Calculated properties

crystal	symmetry	system	functional	remark	result
decomposition of surface-bound MoO2I2 to surface-bound MoOI2 and O on Mo(321) with 5.4 coadsorbed I atoms per nm²	-	A = 1.11 nm²	harmonic transition-state theory on optB88-vdW//rev-vdW-DF2	the same calculation in rev-vdW-DF2 missed its lab check on clean surfaces' barriers; the layer rearranges into a higher form than its reference, and a lower one may exist; the barrier may be far too high, as the path may not begin at the reactant's lowest pose; may be too fast, as any rise to the separated fragments isn't counted	lg(k_fwd/s⁻¹) at 200 °C 5.5; lg(k_fwd/s⁻¹) at 300 °C 6.8; lg(k_fwd/s⁻¹) at 400 °C 7.7
In(acac)3 adsorbed on hydroxylated bixbyite In2O3(111), with 3.4 bridging OH per nm²	-	coverage 0.56 per nm², intact	HSE06-D3//r2SCAN+rVV10	not checked against measurements; partly dissociated, with a bond stretched by over 18%; a bond of the surface opens	adsorption energy (negative if bound) -2.68 eV
H-covered Si(001)-2×1	-	reaction GeH3SiH3(g) + H* → GeH3* + SiH4(g) (exchange with a surface group; the molecule's Ge atom gives one of its own H atoms to the leaving group, and takes the surface's) at a surface Ge atom next to Si, 2.36 nm² cell	HSE06-D3(BJ)//r2SCAN+rVV10	not checked against measurements	energy of adsorption of the unreacted species (exothermic taken as negative) -0.53 eV; energy of the separated products relative to the separated reactants -0.50 eV; energy change on going from infinitely separated reactants to surface-bound products, before any desorb -0.82 eV; volatile by-product desorption energy 0.31 eV
Al(C2H5)Cl2* dissociation to Al(C2H5)Cl* + Cl* on the (110) face of Al-terminated D0₂₃ (ZrAl3-type) ZrAl3	-	-	optB88-vdW//rev-vdW-DF2	the same calculation in rev-vdW-DF2 missed its lab check	activation energy (E_a) relative to the adsorbed reactant state 0.13 eV; transition-state level on the energy profile, with the gas-phase reactant as zero -1.88 eV
rutile SnO2	P42/mnm	F on O's site next to N on O's site, charge +1, spin 1/2, about C2v symmetry, nucleus: O with 3 Sn at 2.01 to 2.06 Å, 3.27 Å from the atom with the most spin, mean of 2 alike	PBEsol on HSE06 geometries	-	a_iso(¹⁷O) 1.27 MHz; uniaxial hyperfine constant b of the oxygen-17 nucleus (A∥ = a + 2b) 0.17 MHz; ¹⁷O quadrupolar coupling constant C_Q 6.27 MHz; spin density integrated over the atom's Voronoi cell -0.003 electrons
Ge	-	Hg_Ge center, ground-state structure at each charge state q	HSE06	-	Ω_rel for q = -2 with E_F at the valence-band maximum 12.6 Å^3; ΔV_rel (q = -2, E_F = E_C) -3.6 Å^3; change in formation energy per unit tensile biaxial strain in the (001) plane for charge state -2 with the Fermi level at the valence band maximum -74 meV/%; strain derivative of the defect formation energy under uniaxial tension along [110], charge state -2, Fermi level at the VBM -36 meV/%
Pd on Zr's site in amorphous Zr41Si11N48	-	mean over sites	PBEsol on r2SCAN geometries	not checked against measurements; a learned potential made the glass	substitutional defect formation energy (bulk Pd and bulk Zr reservoirs) 3.20 eV
amorphous In-Ga oxide (In:Ga = 2:1)	-	In atom (bonded to 5 O at 2.04 to 2.19 Å), defect-free, quenched sample 6	HSE06 on r2SCAN geometries	such values missed their lab check, which had only other elements; a learned potential made the glass	C_Q (e²qQ/h) of ¹¹⁵In -242 MHz
Ag	Fm-3m, #225	substitutional Pb solute on the Ag site at a coherent (111) twin boundary	r2SCAN (VASP)	-	Bader charge of Pb at the site nearest the fault plane 0.2 e; minimum Pb–Ag separation for the site nearest the fault plane 2.968 Å; off-center displacement of Pb at the site closest to the fault plane 0.00 Å; Bader charge on Pb in the bulk-like region far from the fault 0.2 e; shortest nearest-neighbour distance d(Pb–Ag) at a site remote from the fault 2.968 Å; off-site shift Δr(Pb) at a site remote from the fault 0.00 Å
monoclinic ZrO2	P21/c	Ta on Zr's site next to Y on Zr's site, in its lowest form at each charge	DD-r2SCAN	the supercell may bias an open shell's anisotropy; not checked against measurements	change in formation energy per unit tensile biaxial strain in the (001) plane for charge state -1 with the Fermi level at the valence band maximum -97 meV/%; strain derivative of the defect formation energy under uniaxial tension along [100], charge state -1, Fermi level at the VBM -68 meV/%
ferroelectric orthorhombic HfO2	-	N_O-Al_Hf complex, charge +1, spin 1/2, on the O site with 3 Hf at a mean 2.10 Å, about C1 symmetry, nucleus: O with 3 Hf at 2.03 to 2.13 Å, 2.59 Å from the atom with the most spin	HSE06	the electron may be partly the host's own	a_iso(¹⁷O) -9.83 MHz; uniaxial hyperfine constant b of the oxygen-17 nucleus (A∥ = a + 2b) -5.26 MHz; ¹⁷O quadrupolar coupling constant C_Q 1.79 MHz; EFG asymmetry (V_xx − V_yy)/V_zz 0.25; spin density integrated over the atom's Voronoi cell 0.030 electrons; atomic s spin population ρ_s (PAW sphere) 0.001 electrons
polar Pca2₁ phase of HfO2 with 6.25 cat.% Sc and H on 3.12% of anion sites	-	zero stress, one Hf30Sc2O62H2 special quasirandom structure (SQS)	LDA	not checked against measurements	one third of the trace of the optical dielectric tensor 5.18
regular As-As bond with added H and F near the interface of Al2O3 on As-terminated In0.5Ga0.5As(001)	-	interface 1 (Al2O3 on the upper As-terminated In0.5Ga0.5As(001) face), 1.2 Å into the In0.5Ga0.5As	HSE06	one site in one model	net spin polarization N↑ − N↓ in charge state -2 0.00 Bohr magnetons
a-InGaZnO4 (low density, 4.75 g/cc)	-	O atom (bonded to 1 Ga and 2 Zn; 2.82 Å from the defect) at an O vacancy holding one H (charge -1; as H on metal; the missing O was bonded to 3 In; nearest metals In at 1.7 Å, In at 1.7 Å, In at 2.2 Å, Zn at 3.1 Å and Zn at 3.3 Å)	LAK on r2SCAN geometries	such values missed their lab check; a learned potential made the glass; it may ionize in a larger cell; metals trap two of the electrons, and in HSE06 such forms are almost never as stable as charge +1	electric quadrupole coupling constant C_Q of the O-17 nucleus 5.11 MHz
Rh(111) clean surface	-	reaction BH3 → BH2* + H* (dissociative adsorption), surface supercell of 0.99 nm²	r2SCAN+rVV10	other bonds change too; r2SCAN+rVV10's magnetism here may be an artefact	ZPE contribution to the overall reaction energy, from the separated reactants to the product -0.06 eV
cubic Y2O3	Ia-3, #206	Ge_Y-Ca_Y complex, charge +1, spin 1/2, on the Y site with 6 O at a mean 2.28 Å and the Y site with 6 O at a mean 2.28 Å, about C1 symmetry, nucleus: Y with 6 O at 2.19 to 2.43 Å, 2.29 Å from the atom with the most spin	HSE06	the isotropic part lacks core polarization	isotropic part of the ⁸⁹Y hyperfine tensor 6.64 MHz; axial component b of the ⁸⁹Y hyperfine tensor (where A∥ = a + 2b) 0.15 MHz
CH3OH* dissociation to CH3O* and H* on Ir(111) with 1.9 preadsorbed methylcyclopentadienyl groups per nm²	-	A = 1.61 nm²	rev-vdW-DF2	this method missed its lab check on clean surfaces' barriers; it binds differently on the clean surface; the clean surface's cell may differ in width	transition-state destabilization relative to the clean surface, both energies referenced to the gas (positive = less stable) 0.08 eV
gaseous SiCl2Br	-	name: bromodichlorosilyl radical	G0W0@ωB97X-D3(BJ)//ωB97X-D3(BJ)	not checked against measurements	binding energy of occupied level 7, counted from the highest, with levels of like energy grouped 13.8 eV; binding energy of occupied level 8, counted from the highest, with levels of like energy grouped 14.3 eV; binding energy of occupied level 9, counted from the highest, with levels of like energy grouped 14.7 eV; binding energy of occupied level 10, counted from the highest, with levels of like energy grouped 17.3 eV; binding energy of occupied level 11, counted from the highest, with levels of like energy grouped 17.8 eV; binding energy of occupied level 12, counted from the highest, with levels of like energy grouped 24.8 eV
pristine Pd(111)	-	surface Pd atom (bonded to 9 Pd, and to C of the adsorbate; 0.1 Å above the adsorbate-free surface's top heavy atom; one of 5 alike) beside reacted W(CO)6 (split into C5O5W (on Pd) and CO (on Pd)), θ = 0.95 nm⁻²	RPBE ΔSCF on r2SCAN+rVV10 geometries	its lab check passed, but had no case like this; other products may be lower	Pd 3d5/2 BE (vs. E_F, one-point calibration to experiment) 335.46 eV; Pd 3d5/2 CLS relative to the substrate component 0.37 eV
4H-SiC(0001) with one OH on every top-layer Si atom	-	ordered monolayer of the aminosilane C16H34F3NSi (O-H* + R-SiMe2(NMe2) → O-SiMe2R* + HNMe2, R = 12,12,12-trifluorododecyl), molecular coverage 2.44 nm⁻², 1 per periodic cell	BEEF-vdW on rev-vdW-DF2 geometries	not checked against measurements; on the hexagonally stacked one of this polytype's two terraces	reaction energy per molecule relative to the uncoated surface and gas-phase molecules (negative = favorable) -0.61 eV
oxygen vacancy near the HfO2/GaAs(110) interface	-	a-HfO2 region, 4.2 Å from interface 1 (top face of GaAs(110) facing HfO2), 4-fold coordinated to Hf	TASK	one site in one model; the glass itself may hold the carrier; includes a wider rearrangement of the stack; the same calculation in HSE06 missed its lab check	E_t − E_v (0/-1), GaAs 1.17 eV
Ni3Si	Pm-3m, #221	Cl_i center, in 1 bar HCl + 1 bar H2, provided no compound precipitates	PBEsol on rescaled r2SCAN geometries	not checked against measurements; the small cell strains the interstitial, raising its energy	log10 of the chlorine solubility (atoms per host atom) at 100 °C -101.1; log10 of the chlorine solubility (atoms per host atom) at 400 °C -57.9; log10 of the chlorine solubility (atoms per host atom) at 800 °C -37.8
atomic H adsorbate on Al-terminated RuAl(100) with a preadsorbed Al density of 14.9 per nm²	-	A = 1.07 nm²	rev-vdW-DF2	this method missed its lab check on clean surfaces; the layer is metastable	formation energy relative to H2(g) -0.16 eV; ΔΔE_ads vs. clean surface (positive = weaker binding) 0.04 eV
diamond (C)	-	In_C center, charge +1, spin 1, about C3v symmetry, nucleus: In with 12 C at 1.88 to 2.59 Å, part of the defect, 1.93 Å from the atom with the most spin	r2SCAN on HSE06 geometries	the isotropic part lacks core polarization	Fermi contact hyperfine parameter a of ¹¹⁵In -336 MHz; b(¹¹⁵In) (A∥ = a + 2b) -68.6 MHz